H-terminated Si(100)-(2×1) (one H per dimer atom) vs. a-SiO$_2$ (4.1 OH/nm²), initial uptake of SiH3(NSi2H6) with no inhibitor, precursor at 10 Pa | transition-state theory on ωB97M-V//r²SCAN+rVV10 (no better than guessing on published processes) (remark: r2SCAN+rVV10 missed its lab check on sticking probabilities; first steps on ideal surfaces, not a film's selectivity; one patch of a glass that a learned potential made; the slab has a lower form; this approach missed its lab check on selectivity) | log10(uptake rate on H-terminated Si / uptake rate on SiO$_2$) at 150 °C: -15.2 | log10(uptake rate on H-terminated Si / uptake rate on SiO$_2$) at 250 °C: -12.3 | log10(uptake rate on H-terminated Si / uptake rate on SiO$_2$) at 350 °C: -10.3